Calculated properties

r2SCAN+rVV10 run on ordered Cs1.5Rb0.5S (P-4m2) finished: theoretical smallest direct gap = 2.213 eV
rev-vdW-DF2 run on SSc2SeTe (Pm) finished: theoretical smallest direct gap = 0.259 eV
DFT-LDA run on CdPb3S4 (Pmm2) finished: theoretical smallest direct gap = 0.314 eV
M11 run on AlLa3O9Y2 (P3m1), on the lattice of La3Y2ScO9 finished: theoretical smallest direct gap = 9.572 eV
mTASK run on LiZrIrSn (F-43m) finished: theoretical smallest direct gap = 2.594 eV
HSE run on BaBiNaO6Ti (F-43m) finished: theoretical smallest direct gap = 2.377 eV
HSE run on Cl8Hg2K2Pd (C2/m), +3% biaxial strain in the (100) plane finished: theoretical smallest direct gap = 3.542 eV, energy relative to the unstrained cell = 1.880 meV/atom, mean in-plane stress, positive in tension = 0.354 GPa
DFT-LDA run on Al3B4N7 (R3m), -1% uniaxial strain along [11-20] finished: theoretical smallest direct gap = 3.955 eV
HSE run on AgAl3As2Se2 (P-4m2) finished: theoretical smallest direct gap = 2.080 eV, hole mass (harmonic mean over directions) = 0.390 m_e
DFT-LDA run on AuCs2CuTe2 (C2/m), on the lattice of Rb2AuCuTe2 finished: theoretical smallest direct gap = 1.132 eV
rev-vdW-DF2 run on Br7STa3 (Cm), +3% uniaxial strain along [010], other dimensions held finished: theoretical smallest direct gap = 0.768 eV
HSE run on Cd2Mg4S5Se (P3m1), +3% shear strain between [11-20] and [0001] finished: theoretical smallest direct gap = 2.280 eV, hole mass (harmonic mean over directions) = 0.499 m_e, energy relative to the unstrained cell = 1.166 meV/atom, shear stress = 0.514 GPa
HSE06+D3(BJ) run on C4H12F4O2Se2Sn2 (P-1), at 2 GPa finished: theoretical smallest direct gap = 4.866 eV, hole mass (harmonic mean over directions) = 1.787 m_e
GW (G0W0 from r2SCAN) run on HgSSeZn (P3m1), -3% biaxial strain in the (10-10) plane finished: theoretical smallest direct gap = 1.172 eV
GGA-PBEsol run on AsCsI6Li2 (R-3) finished: theoretical smallest direct gap = 2.645 eV
GGA-PBEsol run on Ba3O24Sr5Ti8 (P4/mmm), +1.5% biaxial strain in the (110) plane finished: theoretical smallest direct gap = 1.724 eV
DD-RSH-CAM run on thiourea (CH4N2S) (Pnma) finished: theoretical smallest direct gap = 6.529 eV
r²SCAN run on Bi8O8STe3 (P4/mmm) (remark: doubtful: the gap is so narrow that the bands may be crossed or inverted) finished: theoretical smallest direct gap = 1.082 eV
r²SCAN run on Bi2O6Pb (P-31m) finished: theoretical smallest direct gap = 1.227 eV
MS1 run on Al2MgP2 (P63/mmc) finished: theoretical smallest direct gap = 1.988 eV
HSE12s run on Y2Si2O7 (Fd-3m) finished: theoretical smallest direct gap = 7.190 eV
r2SCAN-L run on Ag4S2SiSnTe4 (Cm), +3.6% uniaxial strain along [010] finished: theoretical smallest direct gap = 0.565 eV
evGW0@r2SCAN run on C6H10O6 (C2), at 2 GPa finished: theoretical smallest direct gap = 8.361 eV
HSE run on As2Be (C2/c), +1.6% biaxial strain in the (001) plane, other dimensions held finished: theoretical smallest direct gap = 1.039 eV, hole mass (harmonic mean over directions) = 0.217 m_e, energy relative to the unstrained cell = 5.308 meV/atom, mean in-plane stress, positive in tension = 2.805 GPa